First-principles data

Within GFN1-xTB (tight binding), wurtzite SiGe in P63mc is found to have a Hill shear modulus of 37.79 GPa, an E_VRH of 97.17 GPa, an elastic tensor component C11 of 132.4 GPa, an elastic tensor component C12 of 52.78 GPa and an elastic tensor component C13 of 39.90 GPa.